Simulation summary

[Sn(C10H12N2O8)]²⁻ dissolved in water, roughly trigonal prismatic, singlet, ligand bound by 2 amine N and 4 carboxyl O; ligand, in any protonation state: ethylenediaminetetraacetate | ωB97M-V/SMD//B3LYP-D4 with no outer waters | lowest tin–carboxyl oxygen Wiberg bond order 0.19 | WBI_max for Sn–O(carboxyl) 0.28 | WBI of the Sn–N bond to the ligand's amino group 0.31